Simulation summary

We ran PET-OMAD-S (machine-learned potential) on In₄NP₃ in R3m ((0001) plane strained biaxially by +3%, remaining dimensions unchanged) and found that its strain energy per atom is 20.11 meV atom⁻¹ and its mean in-plane stress (negative in compression) is 4.394 GPa.

We ran EAM (force field) on MoSi2-type Au2Al in I4/mmm (+1.6% uniaxial strain along [110]) and found that its strain energy per atom is 1.228 meV atom⁻¹ and its stress along the uniaxial loading direction (positive for tension) is 1.452 GPa.

When lithium niobite (LiNbO₂) (biaxial ε∥ = +0.8%, (112̄0) plane) is calculated with DFT-LDA, the strain energy per atom is 1.385 meV atom⁻¹ and the mean in-plane stress (negative in compression) is 2.928 GPa.

We ran vdW-DF2 on Mg₂PbSiSb₄ in I4̄ (biaxial ε∥ = +1.6%, (001) plane) and found that its strain energy per atom is 2.269 meV atom⁻¹ and its mean in-plane stress (negative in compression) is 0.614 GPa.

We ran WC on delafossite CuInO2 in R-3m (+1.2% shear strain between [0001] and [1-100]) and found that its strain energy per atom is 0.087 meV atom⁻¹ and its shear component of the stress tensor is 0.168 GPa.

When rock-salt PbSe in Fm-3m (+1.2% biaxial strain in the (110) plane) is calculated with DFT-LDA, the strain energy per atom is 2.606 meV atom⁻¹ and the mean in-plane stress (negative in compression) is 1.243 GPa.

We ran PET-MAD-S 1.6+D3(BJ) (machine-learned potential) on InSe in C2/m ((100) plane strained biaxially by +1.5%, remaining dimensions unchanged) (remark: doubtful: it relaxed to a cell whose proportions differ from the given one's by over 8%) and found that its strain energy per atom is 2.804 meV atom⁻¹ and its mean in-plane stress (negative in compression) is 1.066 GPa.

When hcp Al in P6₃/mmc ([0001] axis strained uniaxially by -1.6%) is calculated with r2SCAN meta-GGA (remark: doubtful), the strain energy per atom is 2.480 meV atom⁻¹.